First-principles data

hydroxylated α-cristobalite SiO2(101) (single silanols, 4.9 OH/nm²), band of the antisymmetric C-H stretch of CH3 bonded to Si (6 modes per cell) at the reacting site before the step O-SiMe3* + ZrCp(NMe2)3 → O-Zr(C5H5)(NMe2)2* + SiMe3(NMe2) (earlier: SiMe3(NMe2) binds at O-H and loses NMe2 as HNMe2), 1.6 nm² surface cell; r2SCAN+rVV10 (remark: not checked against measurements); out-of-plane IR intensity per cell 17 km/mol